Simulation summary

Within r²SCAN ΔSCF on r²SCAN+rVV10 geometries, an O atom (bonded to C and Al; accepting an H bond from O; one of 3 alike) of intact adsorbed Al(OMe)3 on hydroxylated α-Al2O3 (0001) facet with bridge-bonded OH at a surface concentration of 15.3/nm² (surface coverage 0.73 nm⁻²) (remark: not checked against measurements) is found to have a core-level O 1s binding-energy shift (relative to O bonded to C and Al in gaseous Al(OMe)3) of -1.57 eV, an initial-state part of the O 1s shift (relative to O bonded to C and Al in gaseous Al(OMe)3) of -0.61 eV and a final-state (screening) part of the O 1s shift (relative to O bonded to C and Al in gaseous Al(OMe)3) of -0.96 eV.

Within B3LYP-D4/C-PCM, the cleavage of the Al–P bond by HBr in water for the Al(OH)2(H2O)-PH2 cluster model of AlP (3 more waters included explicitly, 1 mol dm⁻³ etchant with its components already associated, metal first takes up the new ligand) (remark: this method missed its lab check; the metal has fewer neighbors than in many solids, so may react far more easily than its film; the metal may hold too few waters; ωB97M-V's barriers on metals are below measured ones) is found to have a Gibbs energy rise at 25 °C (between the two points that set ωB97M-V's barrier) of 34.0 kJ/mol.

A Si atom (bonded to 3 O at 1.65 to 1.66 Å and 1 Si at 2.58 Å; 1.6 Å from the defect's centre; 5.2 Å into the amorphous SiO2 from the interface at the Si face (0001) of 4H-SiC) at an O vacancy (charge 0; 3.9 Å into the amorphous SiO2 from the interface at the Si face (0001) of 4H-SiC) in a stack of nitrided SiO2 on the polar faces of 4H-SiC was studied in PBEsol ΔSCF on HSE06 geometries (remark: atoms' shifts narrowly missed their lab check; one small model of the interface; the frozen core made Si's shifts 12% too large in test molecules), where its core-level Si 2p binding-energy shift (relative to the same atom without the defect) equals -0.86 eV, its initial-state part of the Si 2p shift (relative to the same atom without the defect) equals 0.00 eV and its final-state (screening) part of the Si 2p shift (relative to the same atom without the defect) equals -0.86 eV.

Within binary-encounter-Bethe (BEB) theory on G0W0 levels//ωB97X-D3(BJ), gaseous SiF2Br2 (name: dibromodifluorosilane) (remark: this method missed its lab check) is found to have a peak total electron-impact ionization cross section of 12.1 Å².

Within r²SCAN+rVV10, the reaction P-O + CH3OH → P-OCH3 + H-O of one molecule with one P-O bond in Si32P4O74 model of phosphosilicate glass with one phosphorus atom per eight silicon atoms (in the product formed at one bond taken as typical, 1.56 Å long, attacked P 4-fold coordinated by O, leaving O attached to 1 P and 1 Si at 144° from the bond) (remark: the glass is a bond-switching model) is found to have a distance from the attacked P to the leaving O of 3.12 Å, a distance from the attacked P to the molecule's O of 1.56 Å, a distance from the molecule's O to the transferred H of 3.84 Å and a distance from the leaving O to the transferred H of 0.99 Å.

Pd_3 adsorbed on pristine rutile TiO2(110) (most stable structure located, not reacted with the substrate) was studied in r²SCAN+rVV10 (remark: this method missed its lab check; this method wrongly makes the bulk metal magnetic; depends on the slab's thickness), where its energy per atom relative to the bulk metal equals 1.77 eV.

Within RPBE//rev-vdW-DF2, chd ligand loss on Ir(100) (IrO(chd)* → IrO* + chd*) (chd: 1,3-cyclohexadiene) (remark: the barrier may be far too high, as the path may not begin at the reactant's lowest pose; DFT didn't follow the whole path; the saddle is mainly another motion than the bond's breaking) is found to have an activation barrier from the adsorbed reactant of 1.73 eV.

An O atom (bonded to 1 In and 3 Zn; to 2 In and 2 Zn without the defect; 2.82 Å from the defect) at interstitial H (charge -1; as a hydroxyl; nearest metals Zn at 2.5 Å, Zn at 2.6 Å, In at 2.8 Å, Ga at 3.0 Å and In at 3.2 Å) in amorphous In-Ga-Zn oxide (In:Ga:Zn = 2:1:3) was studied in HSE06 on r²SCAN geometries (remark: such values missed their lab check; a learned potential made the glass; it may ionize in a larger cell; metals trap two of the electrons, and in HSE06 such forms are almost never as stable as charge +1; includes a lasting rearrangement of the glass; the sign means little, as η is near 1), where its quadrupole coupling C_Q of ¹⁷O equals -1.47 MHz.